{"formula": "orthorhombic AlIrOsSi3(100) surface", "sg": "#41", "xc": "DFT (r2SCAN)", "surface energy [J/m2]": 2.52}
{"formula": "monoclinic Cd4Sb4AsP3(11-3) surface", "sg": "#5", "xc": "DFT (r2SCAN)", "remark": "may be polar", "surface energy [J/m2]": 0.44}
{"formula": "2H-zinc monoselenide(11-20) surface", "xc": "r2SCAN+rVV10", "surface energy [J/m2]": 0.51, "experimental value": "ZnSe (F-43m): surface energy = 0.6 J/m² ((110) face, fracture energy, fracture experiments)"}
{"formula": "monoclinic In3AsTe3(310) surface", "sg": "#8", "xc": "r2SCAN+rVV10", "surface energy [J/m2]": 0.53}